Zn2Cu (P4/nmm, No. 129), (001)-plane biaxial strain: -2.4% | HISS | lowest optical phonon at the zone centre (negative if imaginary): 83.78 cm⁻¹
Sn4TiS4Se6 (P3m1, No. 156), (0001)-plane biaxial strain: +2.25%, cell clamped out of plane | r2SCAN+D3(BJ) | lowest optical phonon at the zone centre (negative if imaginary): 11.13 cm⁻¹